| Compound | Symmetry | Functional | Result |
|---|---|---|---|
| CaCu2Sr2 | P4/mbm | r2SCAN | states at the Fermi level per eV per atom of its element (Sr 4d) 0.61; states at the Fermi level per eV per atom of its element (Ca 3d) 0.63; states at the Fermi level per eV per atom of its element (Cu 3d) 0.052 |
| HgCdPo2 | R3m | r²SCAN+rVV10 | states at the Fermi level per eV per atom of its element (Hg 5d) 0.002; states at the Fermi level per eV per atom of its element (Cd 4d) 0.001; states at the Fermi level per eV per atom of its element (Po 6p) 0.019 |